Calculated properties

Task: estimate the LAK on r2SCAN geometries result for an In atom (bonded to 6 O; 3.95 Å from the defect) at an O vacancy (charge +2; the missing O was bonded to 2 In, 1 Ga and 1 Zn; nearest metals Zn at 2.2 Å, In at 2.5 Å, In at 2.6 Å, Ga at 3.0 Å and Ga at 3.3 Å) in amorphous InGaZnO<sub>4</sub> with a low mass density of 5.53 g cm⁻³ (remark: such values missed their lab check, which had only other elements; a learned potential made the glass; includes a lasting rearrangement of the glass).
Answer: ¹¹⁵In quadrupolar coupling constant C_Q -127 MHz